First-principles data

We ran r²SCAN+rVV10 on BaOCl [C2/m] (remark: doubtful: it includes the strain energy of another functional's geometry) and found that its formation energy per atom is -2.29 eV per atom.

When La$_{2}$Mn$_{2}$O$_{5}$ [Pbam] (+4.5% shear, axes [001] and [010]) is calculated with DFT-PBEsol, the largest atomic spin magnetic moment is 2.929 μ_B, the E$_{strained}$ − E$_{unstrained}$ is 4.430 meV per atom and the τ$_{shear}$ is 2.608 GPa.

When LiCdInSe$_{3}$ [Cm] (+2% (010) biaxial strain) is calculated with DFT-PBEsol, the E$_{strained}$ − E$_{unstrained}$ is 4.042 meV per atom and the avg. in-plane stress (+ = tension) is 1.213 GPa.

When Ca$_{2}$AsI [P3m1] is calculated with PET-OMat-S+D3(BJ) (machine-learned potential), the formation energy per atom is -1.48 eV per atom.

When CuY$_{2}$PSe$_{2}$ [I$\bar{4}$m2] is calculated with LAK, the mean atomic volume is 29.3 Å³/atom.

We ran DFT (LDA) on SrLi$_{2}$Pd [Cmcm] (remark: doubtful: it includes the strain energy of another functional's geometry) and found that its formation energy per atom is -0.30 eV per atom.

When CaTiH5 [Imma] is calculated with HISS (remark: doubtful), the theoretical band gap E$_{g}$ is 2.19 eV.

We ran DFT-PBEsol on Li$_{2}$ZnSiS$_{2}$Te$_{2}$ [C2] and found that its Θ$_{D}$ (elastic) is 239.6 K.

When Zn$_{2}$SnPbAs$_{2}$Sb$_{2}$ [Ama2] is calculated with PET-OMAD-S (machine-learned potential), the VRH shear modulus G is 20.00 GPa, the polycrystalline Young's modulus (Hill) is 52.64 GPa, the highest zone-center phonon frequency of the computed cell is 245.1 1/cm, the total-energy difference E − E(ordered C2) is 6.451 meV per atom, the ν (Hill average) is 0.316 and the isotropic aggregate V$_{P}$ is 3.464 km/s.

When Eu$_{6}$Pt$_{2}$Au [P$\bar{3}$1m] is calculated with PET-OMat-S (machine-learned potential), the formation energy per atom is -0.68 eV per atom.

When Cu$_{4}$LiAl [C2/m] (+1% uniaxial strain parallel to [001]) is calculated with DFT-HSE06, the theoretical band gap E$_{g}$ is 0.00 eV.

When Cr$_{2}$Rh$_{3}$ [I4/mmm] is calculated with MACE-MPA-0 (machine-learned potential), the elastic modulus C$_{44}$ is 134.7 GPa, the ν (Hill average) is 0.251, the isotropic aggregate V$_{P}$ is 5.896 km/s, the polycrystalline shear wave velocity is 3.399 km/s and the Θ$_{D}$ (elastic) is 472.7 K.

When SnS2 (CdI2 type, P-3m1) at ambient pressure is measured, the band gap is 2.22 eV (single crystal, 300 K, indirect, allowed transitions, optical absorption). When tin(IV) sulfide (SnS$_{2}$) [R$\bar{3}$m] (under 2 GPa pressure) is calculated with B3PW91, the theoretical band gap E$_{g}$ is 2.41 eV.

When BaZnSi [P6$_{3}$/mmc] is calculated with DFT-r2SCAN, the D(E) averaged from about 0.2 eV below to about 0.2 eV above E$_{F}$ is 0.231 states/eV per atom.

We ran DFT-r2SCAN on MgIr$_{2}$Ga$_{2}$ [P4/mbm] and found that its mean atomic volume is 15.1 Å³/atom.

We ran rev-vdW-DF2 on C7H5Br2NO2 [P-1] (at 1.5 GPa) and found that its theoretical lowest direct band-gap energy E$_{dir}$ is 2.799 eV.

When VMo$_{2}$S$_{4}$ [C2/m] is calculated with DFT-HSE06, the theoretical band gap E$_{g}$ is 0.00 eV.

We ran DFT-PBEsol on Co$_{5}$Ni$_{3}$Ag$_{2}$ [Amm2] (cell parameters taken from Co$_{5}$Ni$_{3}$Cu$_{2}$) and found that its D(E) averaged from about 0.2 eV below to about 0.2 eV above E$_{F}$ is 1.066 states/eV per atom, its spin polarization near E$_{F}$ is -71.97 % and its largest atomic spin magnetic moment is 1.665 μ_B.

We ran DFT-HSE06 on Ti$_{2}$CrCN$_{2}$ [Fmm2] (under 8 GPa pressure) and found that its mean atomic volume is 9.1 Å³/atom.

We ran MACE-MPA-0 (machine-learned potential) on Ga$_{4}$Al$_{2}$AsSb$_{5}$ [C2] (+0.5% (001) biaxial strain) and found that its mean atomic volume is 28.8 Å³/atom.

When MnCo$_{2}$Ir$_{2}$ZnGa$_{2}$ [P4mm] is calculated with DFT-r2SCAN, the formation energy per atom is -0.31 eV per atom.

When PrNiSi [P4/nmm] is calculated with HISS, the theoretical band gap E$_{g}$ is 0.00 eV.

We ran DFT-PBEsol on Ti$_{8}$PdAuZn$_{2}$ [I4/mmm] and found that its K$_{0}$ is 136 GPa.

We ran HSE12s on VHf$_{3}$S$_{7}$Se [P3m1] and found that its largest atomic spin magnetic moment is 1.291 μ_B.